{"compound": "clean tungsten (110) surface", "system": "bis(tert-butylimido)bis(dimethylamido)molybdenum adsorbed on a full inhibitor layer of trimethoxy(propyl)silane (bound by Si(nPr)(OMe)3 → SiC5H13O2* + CH2O* + ½ H2; 2.0 per nm²), simulation cell cross-section 1.48 nm²", "method": "optB88-vdW//r2SCAN+rVV10", "remark": "not checked against measurements", "molecular E_ads, negative for exothermic adsorption [eV]": -1.17}
{"compound": "Al", "space_group": "Fm-3m", "system": "freestanding 1.58-nm-diameter nanowire oriented along the [111] direction, 85 atoms per unit cell", "method": "RPBE on rescaled r2SCAN geometries", "electronic density of states at the Fermi energy, N(E_F) [states/(eV atom)]": 0.474}